AlGaN$_{2}$ in No. 123 ((001) in-plane biaxial strain of +1.6%, no out-of-plane cell relaxation) was studied in DFT-PBEsol, where its energy relative to the unstrained cell equals 7.503 meV/atom and its mean in-plane stress, positive in tension equals 8.243 GPa.
Cu$_{2}$FeSnS$_{4}$ (CFTS) in No. 42 ((100) in-plane biaxial strain of +4.5%, no out-of-plane cell relaxation) was studied in PET-OMat-S (machine-learned potential), where its energy relative to the unstrained cell equals 35.11 meV/atom and its mean in-plane stress, positive in tension equals 5.655 GPa.
InGaPAs in P-4m2 (-3.6% biaxial strain in the (110) plane) was studied in DFT-PBEsol, where its energy relative to the unstrained cell equals 21.57 meV/atom and its mean in-plane stress, positive in tension equals -4.109 GPa.
Within SevenNet-l3i5 (machine-learned potential), CoRu$_{7}$ in No. 47 ((001) in-plane biaxial strain of +2.4%, no out-of-plane cell relaxation) is found to have an energy relative to the unstrained cell of 31.90 meV/atom and a mean in-plane stress, positive in tension of 14.38 GPa.
Within DFT (LDA), AgNaSe in No. 129 (biaxial ε$_{∥}$ = +0.75%, (001) plane) is found to have an energy relative to the unstrained cell of 0.424 meV/atom and a mean in-plane stress, positive in tension of 0.522 GPa.
Ru2Rh in Cmcm (-2% biaxial strain in the (100) plane) was studied in PET-OMAD-S (machine-learned potential), where its energy relative to the unstrained cell equals 22.39 meV/atom and its mean in-plane stress, positive in tension equals -13.82 GPa.
rutile-type zirconia in No. 136 ((001) in-plane biaxial strain of +3.6%, no out-of-plane cell relaxation) was studied in DFT-PBE, where its energy relative to the unstrained cell equals 38.50 meV/atom and its mean in-plane stress, positive in tension equals 11.79 GPa.
RuZrSr$_{2}$O$_{6}$ in No. 12 (-1.5% [100] uniaxial strain) was studied in MACE-MPA-0 (machine-learned potential), where its energy relative to the unstrained cell equals 1.526 meV/atom and its uniaxial stress, positive in tension equals -2.400 GPa.
Within DFT-PBEsol, a sheet of GeSe (+1% biaxial strain in its plane) is found to have an energy relative to the unstrained cell of 1.591 meV/atom and a mean in-plane stress, positive in tension of 0.687 N/m.
rutile-type ruthenium dioxide (biaxial ε$_{∥}$ = -1.2%, (001) plane) was studied in GFN1-xTB (tight binding), where its energy relative to the unstrained cell equals 2.197 meV/atom and its mean in-plane stress, positive in tension equals -3.709 GPa.
Al$_{4}$Ga$_{4}$As$_{7}$Sb in No. 6 (-1% [001] uniaxial strain) was studied in PET-OMAD-S (machine-learned potential), where its energy relative to the unstrained cell equals 0.805 meV/atom and its uniaxial stress, positive in tension equals -1.100 GPa.
Within SevenNet-0 (machine-learned potential), Ga$_{2}$Fe$_{3}$Mn$_{3}$ in No. 38 ((010) in-plane biaxial strain of +3%, no out-of-plane cell relaxation) is found to have an energy relative to the unstrained cell of 13.25 meV/atom and a mean in-plane stress, positive in tension of 5.481 GPa.
SnZrBa$_{2}$O$_{6}$ in No. 123 (-0.5% [100] uniaxial strain) was studied in SevenNet-l3i5+D3(BJ) (machine-learned potential), where its energy relative to the unstrained cell equals 0.297 meV/atom and its uniaxial stress, positive in tension equals -1.302 GPa.
SnPtSe4 in P2/m (+1% biaxial strain in the (100) plane) was studied in r²SCAN+D3(BJ), where its energy relative to the unstrained cell equals 2.142 meV/atom and its mean in-plane stress, positive in tension equals 1.450 GPa.
TiO2-II in Pbcn (+1% biaxial strain in the (010) plane) was studied in PET-MAD-S 1.6+D3(BJ) (machine-learned potential), where its energy relative to the unstrained cell equals 2.357 meV/atom and its mean in-plane stress, positive in tension equals 3.730 GPa.
Si$_{3}$Ge$_{5}$ in No. 6 (biaxial ε$_{∥}$ = +1%, (010) plane) was studied in Tersoff (force field), where its energy relative to the unstrained cell equals 2.429 meV/atom and its mean in-plane stress, positive in tension equals 1.775 GPa.
Within DFT-PBEsol, inverse spinel iron(II,III) oxide (+2% uniaxial deformation along [001], cell otherwise fixed) (remark: doubtful) is found to have an energy relative to the unstrained cell of 2.930 meV/atom.
Within DFT-PBEsol, Zr$_{3}$HfO$_{8}$ in No. 115 (-2.4% [001] uniaxial strain) is found to have an energy relative to the unstrained cell of 6.880 meV/atom and a uniaxial stress, positive in tension of -8.319 GPa.
Within PET-OMAD-S (machine-learned potential), TaNbP$_{2}$ in No. 187 (-1% [1-100] uniaxial strain) is found to have an energy relative to the unstrained cell of 0.861 meV/atom and a uniaxial stress, positive in tension of -1.804 GPa.
Within rigid-ion Morse (force field), Ni$_{3}$CoO$_{4}$ in No. 10 (+1.5% [100] uniaxial strain) is found to have an energy relative to the unstrained cell of 1.758 meV/atom and a uniaxial stress, positive in tension of 4.025 GPa.
Cr$_{5}$Te$_{8}$ in No. 164 (biaxial ε$_{∥}$ = +2%, (0001) plane) was studied in PET-OMat-S (machine-learned potential), where its energy relative to the unstrained cell equals 4.471 meV/atom and its mean in-plane stress, positive in tension equals 1.405 GPa.
Within PET-MAD-S 1.6 (machine-learned potential), TiHfO4 in F-43m (-0.5% biaxial strain in the (001) plane) is found to have an energy relative to the unstrained cell of 0.179 meV/atom and a mean in-plane stress, positive in tension of -0.213 GPa.
Within PET-OMat-S (machine-learned potential), Fe$_{4}$TaHf in No. 186 (biaxial ε$_{∥}$ = -1.5%, (0001) plane) is found to have an energy relative to the unstrained cell of 3.617 meV/atom and a mean in-plane stress, positive in tension of -2.962 GPa.
Within BKS (force field), α-quartz silica in No. 154 (biaxial ε$_{∥}$ = +1%, (0001) plane) is found to have an energy relative to the unstrained cell of 0.733 meV/atom and a mean in-plane stress, positive in tension of 0.907 GPa.